First-principles data

r2SCAN gives ZrTiNi2Ge2 (R3m, no. 160) a heat of formation of -0.79 eV/atom.
PET-MAD-S 1.6 (machine-learned potential) predicts that IrIn3 (Pnma) has a heat of formation of -0.26 eV/atom.
HSE06 gives ScTiAg4 (P4/mmm, no. 123) (remark: doubtful: it includes the strain energy of another functional's geometry) a heat of formation of -0.12 eV/atom.
rev-vdW-DF2 predicts that InGaNAs (Cm, no. 8) (remark: doubtful: it includes the strain energy of another functional's geometry) has a heat of formation of 0.04 eV/atom.
r2SCAN predicts that SrCaMgAsSb (Cmc2_1, no. 36) has a heat of formation of -1.21 eV/atom.
LDA predicts that Ag2AlTe3 (Cc) (remark: doubtful: it includes the strain energy of another functional's geometry) has a heat of formation of -0.16 eV/atom.
LAK gives ordered Sn0.75Si0.25O2 (P-4m2, no. 115) (remark: doubtful: it includes the strain energy of another functional's geometry) a heat of formation of -1.86 eV/atom.
TM gives Y2GaTe (R-3m) (remark: doubtful: it includes the strain energy of another functional's geometry) a heat of formation of -1.02 eV/atom.
MACE-MPA-0 (machine-learned potential) gives Ni2CuAg5Al2 (Pm, no. 6) a heat of formation of 0.12 eV/atom.
SevenNet-0 (machine-learned potential) predicts that Mg4HgPbSe4Te2 (Cm, no. 8) has a heat of formation of -0.85 eV/atom.
MACE-MPA-0 (machine-learned potential) gives Sc4GaC2Sb (P-6m2) a heat of formation of -0.68 eV/atom.
PET-OMat-S (machine-learned potential) gives hexagonal antiperovskite NaBa3N a heat of formation of -0.29 eV/atom.
r2SCAN+D3(BJ) gives orthorhombic CaGe2O5 a heat of formation of -2.34 eV/atom.
BEEF-vdW predicts that Ca6SiGeO2 (Fm-3m) has a heat of formation of -1.55 eV/atom.
PET-MAD-S 1.6 (machine-learned potential) predicts that Ag8Al (I4/mmm, no. 139) has a heat of formation of 0.00 eV/atom.
r2SCAN+SOC predicts that Pt2AuZn3 (P4/mmm, no. 123) (remark: doubtful: it includes the strain energy of another functional's geometry) has a heat of formation of -0.46 eV/atom.